| compound | case | method | internuclear distance of the bromine-zirconium bond [Å] | min. accepted H-bond length (H···A, donor O) [Å] | perpendicular height above the outermost heavy atom of the adsorbate-free substrate [Å] |
|---|---|---|---|---|---|
| hydroxylated α-Al2O3(0001) surface with 15.3 bridging OH groups per nm² | Br atom (bonded to Zr; accepting 2 H bonds from O; one of 4 alike) of intact adsorbed ZrBr4, adsorbed at a surface density of 0.73 × 10¹⁴ per cm² | r2SCAN+rVV10 | 2.66 | 2.47 | 2.8 |